DFT (PBE) gives cubic Ir3 Ni1 (Pm-3m) (remark: doubtful: it includes the strain energy of another functional's geometry) an alloy formation energy referenced to the Fm-3m phases of iridium and nickel of 91.63 meV/atom.

rSCAN gives NiIr (P4/mmm) (remark: doubtful: the cell and its end members may not have kept one structure) an alloy formation energy referenced to the Fm-3m phases of iridium and nickel of 56.79 meV/atom.